gas-phase dissociative ionization e⁻ + BCl2(NMe2) → BCl2 + NMe2⁺ (rearranged) + 2 e⁻ by CCSD(T)//ωB97X-D3(BJ) (remark: not checked against measurements) → thermochemical threshold E$_{th}$(0 K) 11.14 eV